Relaxed structures from a DFT study of these cases:
- an O vacancy with added NH near the interface of amorphous La2O3 on amorphous SiO2
- an O vacancy near the interface of amorphous La2O3 on amorphous SiO2

They can include metastable forms and reference structures, such as a clean host or a free molecule. Learned potentials proposed many of the starting structures, and made any amorphous part.

A periodic cell (HLa36NO123Si35, charge +2, net moment 2 μB), relaxed in r2SCAN:
196
Lattice="11 0 0 0 11 0 0 0 26.0342" pbc="T T T"
La 4.903 10.415 0.022
Si 1.399 3.874 0.096
O 4.645 5.75 0.085
O 5.81 8.074 0.28
O 0.958 8.157 0.385
La 1.379 0.836 0.475
O 7.449 10.869 0.63
La 8.764 2.971 0.667
O 10.021 0.435 0.787
La 10.357 6.388 0.832
O 2.763 3.338 0.869
O 0.141 3.328 0.961
O 3.04 10.428 1.1
La 2.825 6.955 1.38
O 6.088 3.204 1.518
O 8.752 5.003 2.109
La 7.259 8.913 2.38
O 5.41 10.494 2.392
O 0.893 5.978 2.604
O 9.544 8.353 2.615
O 8.678 2.04 2.754
La 6.465 5.233 2.776
O 1.365 0.902 3.016
O 4.096 5.647 2.963
La 6.462 1.46 3.234
La 10.062 10.992 3.249
La 2.742 3.75 3.334
O 2.682 8.235 3.392
La 3.198 10.55 3.486
O 6.402 7.449 4.006
La 9.74 3.894 4.059
O 4.22 2.144 4.208
La 0.2 7.534 4.174
O 7.882 10.375 4.281
O 7.029 3.856 4.523
O 1.043 3.559 4.856
O 10.048 1.651 5.003
La 4.006 7.122 4.954
O 0.212 9.805 4.995
O 5.868 1.148 5.602
O 3.593 4.867 5.614
O 10.079 5.719 5.593
La 1.143 1.402 5.831
O 2.917 10.576 5.931
La 7.364 8.622 5.995
O 1.821 7.32 6.118
La 5.348 3.505 6.155
La 8.338 1.116 6.343
La 1.406 5.058 6.726
O 5.219 8.231 6.814
La 1.206 9.342 7.048
O 8.624 3.104 7.55
O 7.338 10.416 7.573
La 4.714 10.583 7.627
O 10.399 0.392 7.679
O 1.478 2.74 7.741
La 8.804 5.632 7.706
O 8.855 7.99 7.687
O 6.251 5.017 7.97
O 5.016 2.082 8.232
O 10.897 5.177 8.579
O 2.572 10.248 8.622
O 2.882 5.313 8.823
La 4.808 6.749 8.965
La 10.474 2.727 9.142
La 9.192 9.925 9.058
La 3.147 3.001 9.333
La 6.97 3.043 9.285
O 4.968 9.116 9.741
O 8.709 1.382 10.068
O 8.566 4.609 10.074
La 1.107 5.979 10.436
O 0.311 8.572 10.424
O 1.187 3.475 10.706
La 2.583 9.551 10.732
O 6.061 6.547 11.012
O 3.087 7.22 11.011
O 3.064 1.127 11.106
H 3.998 0.949 11.301
O 8.506 9.756 11.306
La 6.357 8.824 11.541
O 6.475 2.704 11.595
O 4.056 3.916 11.598
La 7.994 5.335 12.109
La 8.247 1.08 12.258
N 5.66 0.032 12.386
Si 5.318 3.376 12.484
O 10.6 6.283 12.614
La 10.242 8.761 12.592
La 1.986 2.714 12.701
La 4.172 6.217 12.789
O 0.069 1.517 12.903
O 1.543 9.647 12.984
O 1.88 5.122 13.132
O 8.784 3.333 13.195
O 5.911 4.65 13.265
O 8.127 7.614 13.291
O 4.605 2.28 13.512
Si 4.929 0.689 13.783
Si 0.513 5.674 13.814
O 5.625 7.846 13.776
O 9.577 10.698 13.908
O 3.469 0.109 14.201
Si 10.652 0.825 14.318
Si 2.116 10.206 14.376
Si 7.07 7.803 14.522
O 10.736 4.48 14.602
Si 9.421 3.486 14.664
O 6.089 0.555 14.909
O 0.926 6.865 14.892
O 0.997 0.203 15.048
O 9.95 2.036 15.209
O 2.527 8.921 15.29
O 7.318 9.219 15.285
O 3.499 6.373 15.407
O 8.265 4.149 15.611
O 7.313 6.627 15.628
Si 2.214 7.404 15.729
Si 6.708 10.52 16.003
O 5.62 4.767 16.191
Si 7.217 5.169 16.322
Si 4.211 5.428 16.599
O 7.867 0.279 16.827
O 3.083 4.316 16.945
O 5.46 10.131 16.947
O 2.073 7.407 17.339
O 0.979 2.872 17.743
O 7.62 5.169 17.907
O 4.437 6.426 17.853
Si 8.314 1.136 18.115
O 7.594 2.587 18.15
O 9.921 1.323 18.17
Si 2.386 3.528 18.181
Si 3.298 7.446 18.425
Si 5.195 9.857 18.51
O 3.436 2.383 18.616
O 3.91 8.906 18.626
Si 10.769 2.56 18.784
Si 8.147 3.951 18.847
O 9.77 3.841 18.907
O 6.553 9.176 19.113
O 4.857 0.241 19.28
O 1.968 4.513 19.406
O 7.875 0.401 19.477
Si 3.78 1.322 19.787
O 2.789 6.933 19.842
Si 7.62 9.938 20.074
O 2.439 0.556 20.271
O 0.383 2.202 20.251
O 9.058 9.22 20.297
O 7.599 4.061 20.371
Si 2.484 5.523 20.553
O 4.401 2.189 21.014
Si 1.117 1.022 21.096
O 3.84 4.85 21.117
O 0.061 10.817 21.202
O 0.349 8.218 21.265
Si 10.278 9.424 21.367
O 6.818 10.124 21.459
O 1.466 5.909 21.767
Si 4.399 3.553 21.875
Si 7.452 3.811 21.954
Si 1.342 7.457 22.295
O 2.883 8.034 22.301
O 7.995 2.344 22.444
O 5.885 3.877 22.386
O 1.655 1.539 22.541
O 8.18 4.989 22.776
O 9.573 9.425 22.817
Si 6.304 10.064 22.946
O 3.514 3.334 23.228
O 4.758 9.647 23.189
Si 3.891 8.301 23.512
O 6.375 0.53 23.636
Si 2.474 2.174 23.783
O 0.837 7.732 23.809
O 7.182 9.005 23.794
Si 7.567 1.639 23.851
O 4.938 7.131 23.872
O 9.02 7.117 24.047
Si 8.769 8.693 23.98
Si 8.357 5.641 24.24
O 8.81 0.849 24.562
O 1.377 2.941 24.733
O 3.396 1.313 24.804
O 1.012 10.303 24.789
O 7.024 2.722 24.891
O 3.067 8.592 24.899
O 6.927 5.889 25.01
Si 1.362 8.781 24.994
O 9.302 4.85 25.241
Si 5.605 6.79 25.339
O 9.179 9.295 25.427
La 4.896 3.481 25.639
O 1.429 5.449 25.915
Si 8.864 10.84 25.883

A periodic cell (HLa36NO123Si35, charge -2), relaxed in r2SCAN:
196
Lattice="11 0 0 0 11 0 0 0 26.0342" pbc="T T T"
La 4.828 10.482 0.233
O 4.696 5.752 0.296
O 5.908 8.051 0.404
O 0.885 8.213 0.37
La 1.425 0.952 0.479
O 2.631 3.548 0.687
O 7.464 10.883 0.706
O 10.028 0.502 0.78
La 8.665 3.105 0.776
O 0.085 3.409 0.881
La 10.236 6.52 0.908
O 2.878 10.265 1.169
La 2.733 7.019 1.43
O 6.295 3.413 1.489
O 8.694 5.069 2.223
La 7.277 8.974 2.485
O 0.834 6.085 2.564
O 9.617 8.354 2.568
O 5.356 10.39 2.577
La 6.211 5.4 2.712
O 8.522 2.037 2.824
O 1.3 1.19 2.933
La 2.26 3.79 3.135
La 10.071 0.144 3.234
La 6.287 1.591 3.158
O 3.863 5.583 3.177
O 2.544 8.268 3.369
La 3.044 10.571 3.487
O 6.324 7.51 4.003
La 0.211 7.621 4.203
La 9.296 4.086 4.321
O 6.743 3.972 4.422
O 8.135 10.17 4.439
O 3.288 2.618 4.88
O 0.707 4.005 4.938
O 0.591 10.056 4.851
O 10.041 1.771 4.953
La 4.04 7.422 5.083
O 6.112 1.331 5.499
O 9.304 6.233 5.528
La 1.159 1.703 5.672
O 3.421 9.893 5.84
La 7.643 8.302 6.017
La 5.17 3.453 6.105
La 8.29 0.987 6.246
O 1.626 7.399 6.207
O 3.978 5.537 6.427
La 1.708 5.094 6.889
O 5.52 8.065 6.901
La 1.407 9.593 6.996
O 8.733 3.079 7.468
O 7.463 10.293 7.543
O 10.585 0.327 7.649
La 4.999 10.438 7.568
O 1.515 2.736 7.693
La 8.861 5.622 7.88
O 6.437 4.911 8.069
O 8.813 7.892 8.075
O 5.121 1.986 8.213
O 2.774 10.757 8.537
O 0.042 5.151 8.566
La 4.862 6.473 8.723
La 10.518 2.634 9.037
O 2.979 5.031 9.008
La 9.348 9.923 9.088
La 7.029 2.94 9.21
La 3.124 2.394 9.362
O 4.942 9.08 9.67
O 8.755 1.292 10.03
O 8.701 4.462 10.12
O 0.318 8.952 10.363
La 1.298 5.646 10.49
La 2.649 9.669 10.638
O 1.181 3.29 10.697
O 6.098 6.388 11
O 3.053 7.202 11.067
O 2.909 0.972 11.226
O 8.535 9.714 11.33
La 6.407 8.683 11.376
H 5.196 0.283 11.455
O 6.537 2.666 11.555
O 4.055 3.759 11.61
La 7.998 5.223 12.075
La 8.288 0.993 12.209
N 5.694 10.894 12.256
Si 5.346 3.263 12.464
La 10.333 8.726 12.501
O 10.668 6.231 12.586
La 2.042 2.445 12.657
La 4.213 6.125 12.677
O 10.939 1.404 12.832
O 1.63 9.552 12.957
O 8.762 3.244 13.235
O 1.892 4.965 13.152
O 5.926 4.54 13.265
O 8.199 7.54 13.258
O 4.713 2.147 13.519
Si 5.022 0.538 13.651
O 5.681 7.76 13.722
Si 0.54 5.582 13.787
O 9.63 10.553 14.008
O 3.6 10.954 14.195
Si 10.666 0.744 14.284
Si 2.195 10.145 14.324
Si 7.12 7.711 14.456
O 10.682 4.473 14.627
Si 9.435 3.405 14.673
O 6.21 0.4 14.773
O 1.113 0.236 14.934
O 0.965 6.777 14.876
O 10.02 1.97 15.212
O 2.499 8.891 15.329
O 3.544 6.357 15.386
O 7.355 9.065 15.351
O 7.355 6.5 15.551
O 8.274 4.002 15.677
Si 2.231 7.351 15.696
Si 6.758 10.429 15.939
O 5.621 4.697 16.19
Si 7.226 5.078 16.288
Si 4.231 5.407 16.567
O 7.878 0.227 16.799
O 3.082 4.321 16.935
O 5.489 10.131 16.909
O 2.087 7.332 17.318
O 0.97 2.884 17.693
O 4.468 6.399 17.834
O 7.588 5.129 17.893
Si 8.307 1.095 18.079
O 9.912 1.306 18.118
O 7.574 2.541 18.157
Si 2.366 3.546 18.16
Si 3.317 7.415 18.386
Si 5.19 9.855 18.46
O 3.399 2.39 18.607
O 3.911 8.89 18.556
Si 10.752 2.553 18.715
O 9.755 3.829 18.836
Si 8.129 3.919 18.83
O 6.525 9.174 19.118
O 4.818 0.236 19.226
O 1.93 4.538 19.376
O 7.892 0.364 19.452
Si 3.75 1.314 19.763
O 2.816 6.936 19.82
Si 7.593 9.926 20.09
O 2.405 0.543 20.23
O 0.36 2.2 20.179
O 9.023 9.184 20.311
O 7.641 4.043 20.367
Si 2.47 5.535 20.536
Si 1.076 1.026 21.047
O 4.378 2.172 20.985
O 3.818 4.827 21.064
O 0.013 10.825 21.134
O 0.358 8.244 21.251
Si 10.256 9.423 21.372
O 6.791 10.151 21.46
O 1.445 5.935 21.736
Si 4.38 3.541 21.855
Si 7.455 3.806 21.96
O 5.873 3.872 22.306
Si 1.339 7.481 22.309
O 2.899 7.99 22.329
O 7.993 2.343 22.449
O 1.585 1.589 22.464
O 8.159 5.001 22.773
O 9.558 9.46 22.814
Si 6.263 10.105 22.961
O 4.732 9.637 23.138
O 3.472 3.343 23.173
O 6.316 0.587 23.604
Si 3.865 8.326 23.576
Si 2.372 2.242 23.732
O 0.793 7.81 23.785
O 7.166 9.067 23.795
Si 7.54 1.659 23.875
O 4.868 7.158 24.034
O 8.971 7.157 23.978
Si 8.745 8.738 23.991
Si 8.319 5.679 24.243
O 8.753 0.811 24.552
O 1.247 3.072 24.577
O 3.223 1.336 24.746
O 0.931 10.375 24.778
O 7.023 2.767 24.881
O 2.99 8.679 24.894
O 6.895 5.93 24.982
Si 1.298 8.862 25.003
O 9.266 4.919 25.253
O 9.166 9.322 25.436
Si 5.599 6.784 25.476
La 4.826 3.302 25.812
O 1.24 5.598 25.799
Si 8.854 10.873 25.923
Si 1.25 4.021 25.968

A periodic cell (HLa36NO123Si35), relaxed in r2SCAN:
196
Lattice="11 0 0 0 11 0 0 0 26.0342" pbc="T T T"
O 4.561 5.755 0.016
Si 1.36 3.884 0.065
La 4.894 10.427 0.059
O 5.736 8.073 0.275
O 0.926 8.185 0.352
La 1.329 0.851 0.465
O 7.401 10.833 0.577
La 8.706 2.978 0.749
O 9.963 0.44 0.796
O 2.725 3.337 0.829
O 0.11 3.29 0.907
La 10.313 6.422 0.891
O 3.007 10.433 1.079
La 2.795 7.007 1.383
O 6.101 3.25 1.517
O 8.763 4.969 2.163
O 5.374 10.529 2.422
La 7.237 8.959 2.457
O 0.882 6.061 2.591
O 9.516 8.279 2.577
O 8.594 2.024 2.826
La 6.44 5.305 2.766
O 1.267 0.881 2.924
O 4.082 5.709 2.924
La 10.029 0.021 3.271
La 2.691 3.796 3.316
La 6.338 1.516 3.388
O 2.668 8.271 3.39
La 3.133 10.602 3.475
O 4.048 2.172 4.047
O 6.376 7.472 4.019
La 9.618 3.878 4.19
La 0.179 7.546 4.21
O 7.883 10.259 4.346
O 6.962 4.025 4.521
O 0.98 3.587 4.878
O 10.077 1.623 5.023
La 3.984 7.135 4.956
O 0.248 9.825 4.969
O 3.55 4.896 5.587
O 10.039 5.75 5.619
O 6.272 1.401 5.728
La 1.182 1.453 5.823
O 2.993 10.586 5.927
O 1.799 7.331 6.121
La 7.374 8.527 6.07
La 5.319 3.466 6.152
La 8.404 0.988 6.442
La 1.409 5.068 6.746
O 5.221 8.162 6.838
La 1.257 9.403 7.046
O 8.738 3.075 7.555
O 1.492 2.736 7.741
O 7.336 10.277 7.658
La 4.779 10.546 7.694
O 10.544 0.278 7.756
La 8.811 5.58 7.764
O 8.893 7.922 7.756
O 6.273 4.946 7.985
O 4.994 2.021 8.265
O 10.922 5.151 8.615
O 2.612 10.288 8.634
O 2.895 5.287 8.825
La 4.817 6.708 8.993
La 9.282 9.832 9.124
La 10.502 2.683 9.193
La 6.995 2.961 9.248
La 3.167 2.962 9.351
O 4.922 9.057 9.712
O 8.699 1.337 10.05
O 8.586 4.561 10.069
O 0.282 8.616 10.425
La 1.126 5.928 10.457
O 1.229 3.456 10.728
La 2.609 9.557 10.728
O 6.027 6.498 11.044
O 3.063 7.208 11.009
O 3.14 1.108 11.111
H 4.07 0.875 11.342
O 8.528 9.73 11.339
O 6.554 2.872 11.578
O 4.071 3.924 11.611
La 6.344 8.883 11.556
La 7.948 5.285 12.085
N 5.761 0.016 12.288
La 8.131 1.024 12.261
Si 5.34 3.39 12.497
O 10.642 6.273 12.61
La 10.251 8.749 12.614
La 2.094 2.667 12.722
La 4.19 6.222 12.777
O 0.143 1.544 12.894
O 1.555 9.613 12.977
O 8.79 3.312 13.216
O 1.901 5.081 13.182
O 5.888 4.659 13.33
O 8.147 7.584 13.313
O 4.667 2.255 13.487
Si 5.032 0.619 13.637
Si 0.532 5.662 13.823
O 5.632 7.817 13.804
O 9.619 10.722 13.902
O 3.531 0.073 14.091
Si 10.7 0.848 14.287
Si 2.172 10.212 14.333
Si 7.082 7.792 14.526
O 10.711 4.523 14.644
Si 9.435 3.482 14.67
O 6.096 0.588 14.901
O 0.951 6.876 14.887
O 1.062 0.224 15.011
O 10.011 2.046 15.213
O 2.563 8.937 15.285
O 7.327 9.216 15.29
O 3.519 6.382 15.415
O 8.272 4.122 15.641
O 7.327 6.626 15.654
Si 2.237 7.422 15.712
Si 6.698 10.535 15.963
O 5.632 4.76 16.223
Si 7.231 5.162 16.326
Si 4.223 5.434 16.597
O 7.848 0.276 16.833
O 3.087 4.327 16.945
O 5.453 10.128 16.92
O 2.084 7.426 17.328
O 0.984 2.864 17.73
O 7.634 5.176 17.919
O 4.442 6.427 17.861
Si 8.305 1.137 18.105
O 9.915 1.319 18.159
O 7.594 2.592 18.161
Si 2.385 3.532 18.169
Si 3.303 7.453 18.414
Si 5.201 9.864 18.479
O 3.433 2.389 18.611
O 3.92 8.909 18.631
Si 10.771 2.551 18.767
Si 8.159 3.955 18.849
O 9.783 3.837 18.899
O 6.56 9.187 19.089
O 4.861 0.248 19.256
O 1.953 4.515 19.394
O 7.876 0.413 19.481
Si 3.783 1.321 19.773
O 2.781 6.935 19.826
Si 7.618 9.944 20.059
O 0.386 2.187 20.233
O 2.444 0.548 20.252
O 9.06 9.226 20.265
O 7.63 4.074 20.377
Si 2.481 5.525 20.537
O 4.404 2.185 21
Si 1.123 1.012 21.084
O 3.838 4.843 21.087
O 0.334 8.207 21.232
O 0.068 10.805 21.191
Si 10.27 9.418 21.349
O 6.818 10.107 21.445
O 1.468 5.913 21.753
Si 4.399 3.552 21.861
Si 7.459 3.82 21.959
Si 1.333 7.465 22.273
O 2.866 8.059 22.267
O 8.001 2.356 22.447
O 5.884 3.885 22.355
O 1.663 1.54 22.518
O 8.167 4.998 22.793
O 9.548 9.411 22.786
Si 6.291 10.083 22.932
O 4.74 9.674 23.142
O 3.51 3.339 23.203
Si 3.869 8.338 23.484
O 6.36 0.557 23.594
Si 2.468 2.186 23.771
O 4.916 7.167 23.836
O 0.818 7.746 23.777
O 7.165 9.032 23.793
Si 7.558 1.652 23.854
O 8.984 7.122 24.032
Si 8.75 8.7 23.97
Si 8.321 5.651 24.265
O 8.792 0.837 24.542
O 1.359 2.969 24.683
O 0.972 10.323 24.742
O 3.381 1.323 24.789
O 7.008 2.726 24.892
O 3.037 8.627 24.86
O 6.877 5.913 24.999
Si 1.331 8.806 24.966
O 9.242 4.868 25.284
Si 5.544 6.802 25.318
O 9.185 9.303 25.402
La 4.872 3.478 25.69
O 1.376 5.461 25.916
Si 8.831 10.836 25.871

A periodic cell (HLa36NO123Si35, charge +4), relaxed in r2SCAN:
196
Lattice="11 0 0 0 11 0 0 0 26.0342" pbc="T T T"
O 5.748 8.228 0.236
La 1.304 0.8 0.317
O 4.715 5.861 0.309
O 0.835 8.08 0.356
O 7.31 10.961 0.53
La 10.506 6.049 0.646
O 2.822 3.192 0.68
O 9.895 0.464 0.836
La 8.602 2.955 0.761
O 0.176 3.49 0.849
O 3.009 10.435 1.063
O 6.088 3.328 1.44
La 2.818 7.153 1.41
O 8.778 5.03 2.129
La 6.966 9.167 2.302
O 0.902 6.168 2.548
La 6.335 5.413 2.608
O 5.351 10.684 2.609
O 1.378 1.178 2.801
O 8.523 2.101 2.927
La 2.468 3.881 3.08
O 3.982 5.688 3.107
La 10.227 0.378 3.288
La 6.231 1.787 3.404
O 2.696 8.359 3.381
La 3.04 10.659 3.463
O 9.074 9.072 3.632
O 6.33 7.559 3.779
La 0.345 7.681 4.247
La 9.453 4.157 4.29
O 8.231 10.111 4.307
O 3.796 2.503 4.384
O 6.858 4.106 4.431
O 0.676 10.021 4.821
O 1.068 4.049 4.939
O 10.319 1.894 5.018
La 4.164 7.277 4.975
O 9.509 6.217 5.494
O 6.462 1.312 5.679
La 1.525 1.827 5.711
La 7.783 8.265 5.978
O 3.219 10.801 6.01
O 1.732 7.49 6.064
La 5.383 3.589 6.217
O 3.987 5.451 6.357
La 8.713 1.055 6.469
O 5.609 8.179 6.683
La 1.676 5.256 6.961
La 1.547 9.628 7.007
La 5.271 10.706 7.303
O 8.849 3.11 7.534
O 7.623 10.297 7.483
O 10.817 0.142 7.702
O 1.675 2.861 7.722
La 8.864 5.608 7.963
O 8.855 7.883 8.031
O 6.395 4.885 8.083
O 5.13 2 8.204
O 0.04 5.257 8.643
O 3.478 9.165 8.625
La 4.895 6.663 8.76
O 2.989 5.367 9.049
La 10.679 2.787 9.237
La 9.445 9.817 9.212
La 7.128 2.881 9.28
O 4.715 9.313 9.429
La 3.293 2.898 9.458
O 8.928 1.313 10.018
O 8.699 4.439 10.145
La 1.251 6.011 10.596
O 0.316 8.77 10.555
O 2.588 1.139 10.82
O 1.213 3.621 10.754
O 6.166 6.604 10.908
La 2.608 9.717 10.979
O 3.153 7.364 11.305
H 4.896 0.307 11.433
O 8.492 9.758 11.394
O 6.501 2.438 11.547
O 4.118 3.786 11.606
La 6.401 8.721 11.659
La 8.073 5.31 12.137
N 4.949 10.644 12.205
La 8.483 1.088 12.27
Si 5.394 3.201 12.449
La 2.013 2.535 12.627
O 10.615 6.246 12.643
La 10.271 8.742 12.736
La 4.198 6.094 12.861
O 0.012 1.438 12.985
O 1.539 9.68 13.123
O 8.826 3.318 13.218
O 6.03 4.501 13.158
O 1.883 5.036 13.172
O 8.128 7.602 13.288
O 4.663 2.115 13.457
Si 4.81 0.482 13.67
Si 0.522 5.612 13.848
O 5.667 7.753 13.808
O 9.55 10.653 14.017
O 3.41 0.138 14.427
Si 10.63 0.779 14.439
Si 2.091 10.195 14.548
O 6.152 0.254 14.58
Si 7.106 7.719 14.569
Si 9.417 3.455 14.717
O 10.693 4.487 14.676
O 0.92 6.846 14.882
O 0.938 0.159 15.203
O 9.934 2.013 15.272
O 3.485 6.342 15.408
O 2.496 8.888 15.416
O 7.373 9.08 15.403
O 7.374 6.494 15.587
O 8.215 4.019 15.654
Si 2.188 7.348 15.765
Si 6.689 10.45 15.901
O 5.582 4.72 16.135
Si 7.182 5.072 16.325
Si 4.179 5.368 16.591
O 7.758 0.328 16.729
O 5.396 10.144 16.823
O 3.045 4.257 16.903
O 2.034 7.271 17.37
O 0.912 2.85 17.693
O 7.546 5.112 17.912
O 4.421 6.338 17.861
Si 8.234 1.094 18.066
O 9.841 1.288 18.094
Si 2.324 3.49 18.138
O 7.503 2.534 18.199
Si 3.288 7.374 18.418
Si 5.15 9.82 18.385
O 3.878 8.852 18.516
O 3.362 2.344 18.598
Si 10.7 2.509 18.72
O 9.704 3.785 18.897
Si 8.084 3.904 18.852
O 6.508 9.12 18.98
O 4.813 0.189 19.185
O 7.849 0.295 19.414
O 1.921 4.499 19.353
Si 3.73 1.247 19.72
O 2.82 6.9 19.867
Si 7.549 9.837 19.997
O 2.396 0.459 20.2
O 0.33 2.112 20.171
O 8.97 9.113 20.312
O 7.545 4.065 20.377
Si 2.47 5.468 20.514
Si 1.057 0.922 20.994
O 4.366 2.085 20.974
O 3.811 4.753 21.066
O 10.996 10.724 21.142
O 0.294 8.132 21.247
Si 10.215 9.334 21.344
O 6.69 9.99 21.366
Si 4.367 3.457 21.814
O 1.47 5.844 21.751
Si 7.398 3.827 21.948
Si 1.306 7.387 22.259
O 2.829 8.022 22.307
O 1.593 1.45 22.443
O 5.828 3.802 22.395
O 7.997 2.394 22.47
O 8.04 5.069 22.764
O 9.57 9.334 22.834
Si 6.291 9.967 22.886
O 3.485 3.24 23.18
O 4.744 9.592 23.262
Si 3.814 8.271 23.532
O 6.424 0.444 23.553
Si 2.428 2.075 23.657
O 7.162 8.883 23.716
Si 7.546 1.619 23.822
O 0.789 7.622 23.788
O 4.807 7.066 23.954
Si 8.745 8.648 24.007
O 9.023 7.073 24.218
Si 8.266 5.625 24.252
O 8.815 0.886 24.552
O 1.336 2.852 24.621
O 3.298 1.146 24.668
O 0.851 10.213 24.767
O 6.912 2.623 24.9
O 2.965 8.6 24.902
O 6.85 5.913 25.05
Si 1.251 8.7 24.955
O 9.148 4.693 25.191
Si 5.565 6.872 25.395
La 4.911 3.646 25.508
O 9.062 9.327 25.454
O 1.646 5.391 25.802
La 4.782 10.577 25.859
Si 8.769 10.884 25.863
Si 1.488 3.812 25.969

A periodic cell (HLa36NO123Si35, charge +1, net moment 1 μB), relaxed in r2SCAN:
196
Lattice="11 0 0 0 11 0 0 0 26.0342" pbc="T T T"
O 4.571 5.763 0.036
La 4.9 10.451 0.038
Si 1.363 3.881 0.069
O 5.723 8.095 0.273
O 0.93 8.186 0.346
La 1.329 0.851 0.47
O 7.4 10.834 0.562
La 8.712 2.965 0.744
O 9.96 0.434 0.809
O 2.732 3.337 0.827
O 0.115 3.308 0.931
La 10.34 6.408 0.858
O 3.026 10.456 1.106
La 2.815 7.041 1.375
O 6.086 3.24 1.522
O 8.774 4.981 2.162
La 7.245 8.976 2.43
O 5.394 10.556 2.438
O 0.914 6.095 2.568
O 9.536 8.371 2.61
La 6.452 5.29 2.748
O 8.596 2.022 2.833
O 4.101 5.724 2.93
O 1.277 0.874 2.957
La 10.037 0.012 3.277
La 2.712 3.82 3.299
La 6.348 1.533 3.409
O 2.743 8.306 3.396
La 3.165 10.627 3.467
O 6.435 7.456 3.985
O 4.022 2.156 4.073
La 9.63 3.902 4.174
La 0.198 7.564 4.191
O 7.91 10.281 4.366
O 6.931 3.965 4.52
O 0.974 3.659 4.836
La 4.055 7.13 4.932
O 10.092 1.643 5.031
O 0.307 9.816 5.019
O 3.575 4.91 5.603
O 9.981 5.803 5.605
O 6.218 1.309 5.806
La 1.224 1.49 5.755
La 7.52 8.496 6.016
O 1.819 7.353 6.064
O 2.989 10.718 6.098
La 5.314 3.467 6.179
La 8.425 1.011 6.434
La 1.411 5.113 6.724
O 5.38 8.18 6.769
La 1.362 9.377 7.062
La 4.982 10.622 7.534
O 8.71 3.09 7.582
O 7.42 10.285 7.626
O 1.542 2.79 7.675
O 10.68 0.264 7.793
La 8.796 5.618 7.778
O 8.978 7.946 7.815
O 6.19 4.936 8.02
O 5.022 1.986 8.313
O 10.896 5.194 8.579
O 3.12 9.171 8.608
O 2.862 5.419 8.838
La 4.71 6.87 8.94
La 10.587 2.701 9.114
La 9.347 9.862 9.165
La 3.182 2.984 9.341
La 6.999 3.01 9.277
O 5.044 9.293 9.7
O 8.839 1.374 10.064
O 8.505 4.626 10.116
La 1.141 6.023 10.426
O 0.256 8.785 10.53
O 1.131 3.658 10.686
O 2.54 1.171 10.762
La 2.623 9.751 10.89
O 6.043 6.639 11.032
O 3.121 7.309 11.134
O 8.485 9.804 11.4
H 4.885 0.335 11.496
O 4.104 3.823 11.531
O 6.465 2.458 11.591
La 6.355 8.837 11.649
La 8.003 5.384 12.125
La 8.444 1.147 12.254
N 4.869 10.695 12.289
Si 5.335 3.241 12.437
La 1.964 2.572 12.515
O 10.615 6.293 12.614
La 10.263 8.791 12.681
La 4.184 6.146 12.774
O 10.984 1.467 12.988
O 1.887 5.061 13.14
O 1.554 9.724 13.105
O 8.805 3.383 13.216
O 5.958 4.531 13.175
O 8.131 7.646 13.33
O 4.568 2.187 13.461
Si 4.746 0.565 13.724
Si 0.531 5.647 13.799
O 5.636 7.788 13.834
O 9.508 10.693 14.027
Si 10.593 0.812 14.435
O 3.375 0.197 14.518
Si 2.065 10.232 14.541
O 6.101 0.388 14.639
Si 7.079 7.783 14.574
Si 9.42 3.515 14.697
O 10.708 4.527 14.65
O 0.934 6.864 14.865
O 0.888 0.163 15.207
O 9.92 2.068 15.27
O 3.494 6.365 15.4
O 2.485 8.917 15.404
O 7.32 9.166 15.392
O 7.35 6.593 15.648
O 8.245 4.117 15.658
Si 2.197 7.373 15.742
Si 6.684 10.546 15.91
O 5.611 4.755 16.166
Si 7.204 5.149 16.344
Si 4.203 5.417 16.584
O 7.805 0.398 16.707
O 3.077 4.308 16.939
O 5.43 10.263 16.891
O 2.052 7.309 17.356
O 0.947 2.895 17.739
O 4.453 6.411 17.837
O 7.577 5.179 17.935
Si 8.265 1.164 18.05
O 9.873 1.347 18.135
O 7.544 2.609 18.169
Si 2.36 3.542 18.174
Si 3.308 7.428 18.399
Si 5.162 9.888 18.434
O 3.889 8.912 18.502
O 3.395 2.39 18.627
Si 10.731 2.569 18.767
O 9.736 3.85 18.91
Si 8.113 3.963 18.869
O 6.506 9.175 19.043
O 4.808 0.232 19.265
O 7.829 0.372 19.381
O 1.954 4.551 19.386
Si 3.741 1.316 19.782
O 2.854 6.95 19.847
Si 7.579 9.924 20.011
O 0.347 2.2 20.231
O 9.026 9.218 20.241
O 2.399 0.549 20.258
O 7.581 4.081 20.393
Si 2.497 5.54 20.54
O 4.376 2.169 21.012
Si 1.078 1.021 21.082
O 3.834 4.83 21.101
O 0.326 8.225 21.213
O 0.015 10.82 21.174
Si 10.24 9.419 21.322
O 6.796 10.11 21.407
O 1.473 5.94 21.743
Si 4.378 3.534 21.874
Si 7.433 3.82 21.975
Si 1.327 7.49 22.259
O 2.857 8.09 22.267
O 5.861 3.854 22.391
O 1.621 1.539 22.522
O 8.003 2.364 22.454
O 8.136 5.005 22.802
O 9.535 9.402 22.768
Si 6.297 10.074 22.907
O 4.745 9.68 23.147
O 3.48 3.331 23.213
Si 3.864 8.35 23.483
O 6.384 0.541 23.587
Si 2.442 2.171 23.772
O 4.898 7.168 23.845
O 0.81 7.768 23.767
O 7.163 9.01 23.761
Si 7.566 1.648 23.854
O 8.997 7.116 24.048
Si 8.748 8.691 23.957
Si 8.313 5.652 24.271
O 8.811 0.852 24.55
O 1.34 2.947 24.702
O 3.363 1.307 24.785
O 0.961 10.336 24.76
O 7.003 2.709 24.903
O 3.032 8.649 24.861
O 6.877 5.929 25.015
Si 1.325 8.816 24.958
O 9.232 4.857 25.286
Si 5.539 6.816 25.322
O 9.181 9.304 25.39
La 4.873 3.487 25.668
O 1.383 5.458 25.905
Si 8.837 10.836 25.866
